crystal, system, method, longest distance from S to its first shell of neighbours [Å], strain normal to the (100) plane [%]
stibnite antimony trisulfide, -1.5% equibiaxial strain in (100), r²SCAN+D3(BJ), 2.656, 1.384